First-principles data

* C_Si + H near the 4H-SiC/SiO2 interface (polar faces), 1.4 Å into the 4H-SiC from interface 2, the C face, (000-1), of 4H-SiC against SiO2: TASK (remark: one site in one model; includes a wider rearrangement of the stack; its depth differs with its charge; the same calculation in HSE06 missed its lab check) transition level above valence band of 4H-SiC (+3/+1) 0.03 eV